DFT results

When the Sr2SiO3Cl2 (110) surface [I4/m, No. 87] (half a layer of Cl termination above 2 O, from the bulk band edges) is calculated with HSE, the electron affinity χ is 1.59 eV.
When the Sb2Se3 (20-1) surface [C2/m, No. 12] (Se termination above Sb) is calculated with r2SCAN+rVV10, the isotropic surface stress f (tensile positive) is 0.0 N/m.